PdSe (P42/m): calculated and measured properties

Lattice constant a. Calculations give 6.838 Å with DFT-PBE, 6.79 Å with DFT-r2SCAN and 6.715 Å with DFT-PBEsol. Experiment gives 6.72 Å (tetragonal), 6.727 Å (B34, PdS type), 6.73 Å (B34) and 6.733 Å (B34, PdS type).